Formula & Symmetry & Method & Relative energy E_rel (reference: R-3m ordering) [meV/atom] \\
\hline
MgAl & No. 227 & EAM (force field) & 0.236 \\
TaWC2 & No. 227 & DFT (PBE) & 0.602 \\